Simulation summary

Within MACE-MPA-0 (machine-learned potential), tetragonal Y-Rh-Zn compound Y3RhZn2 [P4/mmm, No. 123] is found to have a VRH shear modulus G of 32.51 GPa, an E_VRH of 84.29 GPa, an elastic stiffness constant C11 of 112.1 GPa, an elastic stiffness constant C12 of 55.56 GPa, an elastic stiffness constant C13 of 49.92 GPa and an elastic stiffness constant C33 of 91.22 GPa.

Within MACE-MPA-0 (machine-learned potential), hexagonal GeInSb [P63mc, No. 186] is found to have a VRH shear modulus G of 10.30 GPa, an E_VRH of 27.58 GPa, an elastic stiffness constant C11 of 42.75 GPa, an elastic stiffness constant C12 of 24.28 GPa, an elastic stiffness constant C13 of 24.32 GPa and an elastic stiffness constant C33 of 30.24 GPa.

Within SevenNet-0 (machine-learned potential), tetragonal barium ruthenium zinc oxide Ba2RuZnO6 [I4/mmm, No. 139] (fixed Sr2RuZnO6 cell) is found to have a VRH shear modulus G of 67.74 GPa, an E_VRH of 179.8 GPa, a ν (Hill average) of 0.327, a speed of sound (longitudinal, polycrystalline) of 6.118 km s⁻¹, a polycrystalline shear wave velocity of 3.101 km s⁻¹ and a Θ_D (elastic) of 444.0 K.

Within PET-OMat-S (machine-learned potential), trigonal C8Si5W3 [P3m1, No. 156] is found to have a VRH shear modulus G of 99.25 GPa, an E_VRH of 258.3 GPa, an elastic stiffness constant C11 of 359.5 GPa, an elastic stiffness constant C12 of 165.0 GPa, an elastic stiffness constant C13 of 106.1 GPa and an elastic stiffness constant C33 of 478.6 GPa.

cubic Laves phase Ir2Sc (fixed UIr2 cell) was studied in CHGNet 0.3.0 (machine-learned potential), where its VRH shear modulus G equals 31.84 GPa, its E_VRH equals 90.47 GPa, its elastic stiffness constant C11 equals 214.8 GPa, its elastic stiffness constant C12 equals 177.8 GPa, its elastic stiffness constant C44 equals 45.76 GPa and its ν (Hill average) equals 0.421.

rhombohedral Hg2S4Se3Zn5 [R3m, No. 160] was studied in Stillinger-Weber (force field), where its VRH shear modulus G equals 27.93 GPa, its E_VRH equals 74.54 GPa, its elastic stiffness constant C11 equals 110.0 GPa, its elastic stiffness constant C12 equals 56.01 GPa, its elastic stiffness constant C13 equals 54.60 GPa and its elastic stiffness constant C33 equals 126.0 GPa.

CoPd6Al [P4/mmm] was studied in EAM (force field) (remark: not the ground state), where its VRH shear modulus G equals 50.21 GPa, its E_VRH equals 137.2 GPa, its elastic stiffness constant C11 equals 214.1 GPa, its elastic stiffness constant C12 equals 152.2 GPa, its elastic stiffness constant C13 equals 150.8 GPa and its elastic stiffness constant C33 equals 205.7 GPa.

hexagonal Ti-Ag-Al compound TiAgAl [P63/mmc, No. 194] was studied in EAM (force field), where its VRH shear modulus G equals 24.84 GPa, its E_VRH equals 68.69 GPa, its elastic stiffness constant C11 equals 143.3 GPa, its elastic stiffness constant C12 equals 84.20 GPa, its elastic stiffness constant C13 equals 59.45 GPa and its elastic stiffness constant C33 equals 185.0 GPa.

Al2IBr [C2/m] was studied in PET-OMAD-S+D3(BJ) (machine-learned potential), where its VRH shear modulus G equals 8.52 GPa, its E_VRH equals 21.99 GPa and its ν (Hill average) equals 0.290.

Within HSE03, rhombohedral Sc-Ag-Zn-Al compound Sc4Ag2ZnAl [R-3m, No. 166] (remark: doubtful: differences from other cells or methods may come from unequal k-meshes, smearings or other settings) is found to have a VRH shear modulus G of 35.38 GPa, an E_VRH of 92.66 GPa, an elastic stiffness constant C11 of 147.3 GPa, an elastic stiffness constant C12 of 57.01 GPa, an elastic stiffness constant C13 of 39.07 GPa and an elastic stiffness constant C33 of 164.3 GPa.

trigonal hafnium aluminum gallium nitride Hf6AlGaN [P3m1, No. 156] (fixed Hf6InGaN cell) was studied in PET-OMat-S (machine-learned potential), where its VRH shear modulus G equals 57.49 GPa, its E_VRH equals 147.3 GPa, its elastic stiffness constant C11 equals 198.7 GPa, its elastic stiffness constant C12 equals 78.05 GPa, its elastic stiffness constant C13 equals 67.02 GPa and its elastic stiffness constant C33 equals 188.0 GPa.

FeAlSi [C2/m] was studied in MACE-MPA-0 (machine-learned potential), where its VRH shear modulus G equals 59.36 GPa, its E_VRH equals 153.1 GPa, its ν (Hill average) equals 0.289, its speed of sound (longitudinal, polycrystalline) equals 6.695 km s⁻¹, its polycrystalline shear wave velocity equals 3.644 km s⁻¹ and its Θ_D (elastic) equals 505.4 K.